Computed values

We ran rVV10 on the S_Br defect in Br2I2Pt (C2/m, #12) (1/10 substitution) (remark: doubtful: the moment doesn't fit the electron count, so bands are partly filled on this k-mesh) and found that its total spin moment per cell is 1.111 Bohr magnetons and its max. atomic spin moment ms is 0.587 Bohr magnetons.
We ran TPSS on the Au_Ca defect in cubic CaO3Si perovskite (Pm-3m, #221) (1/8 substitution) and found that its total spin moment per cell is 0.999 Bohr magnetons and its max. atomic spin moment ms is 0.352 Bohr magnetons.
We ran GGA-PBEsol on the Au_Sn defect in Cd2O4Sn (Pbam, #55) (1/4 substitution) (remark: doubtful) and found that its total spin moment per cell is 0.438 Bohr magnetons and its max. atomic spin moment ms is 0.159 Bohr magnetons.
When the neutral Vac_O defect (site 6 of 6) in MnO2Rb (P-1, #2) (24 atoms per supercell) is calculated with DD-r²SCANH (remark: not the ground state; doubtful: a missing or small moment may come from starting with too little spin, or none), the total spin moment per cell is 24 Bohr magnetons and the max. atomic spin moment ms is 4.074 Bohr magnetons.
When the Mn_Co defect in B2CoO6Tl (R-3, #148) (1/4 substitution) is calculated with PBEsol+SOC (remark: doubtful: the moment doesn't fit the electron count, so bands are partly filled on this k-mesh), the total spin moment per cell is 10.22 Bohr magnetons, the max. atomic spin moment ms is 2.757 Bohr magnetons and the magnitude of the largest atomic orbital magnetic moment is 0.193 Bohr magnetons.
We ran mBEEF on the Hf_Zr defect in AgF11FeZr2 (C2/m, #12) (1/4 substitution) and found that its total spin moment per cell is 8 Bohr magnetons and its max. atomic spin moment ms is 3.745 Bohr magnetons.
When the Cl_S defect (site 2 of 7) in ordered W0.75Mo0.25S1.75Te0.25 (P3m1, #156) (1/28 substitution) is calculated with r²SCAN+D3(BJ) (remark: doubtful), the total spin moment per cell is 0.126 Bohr magnetons and the max. atomic spin moment ms is 0.057 Bohr magnetons.
We ran r²SCAN+rVV10 on CoLi17O18 (C2, #5) (middle one of the dopant pairs) and found that its total spin moment per cell is 8 Bohr magnetons and its max. atomic spin moment ms is 2.634 Bohr magnetons.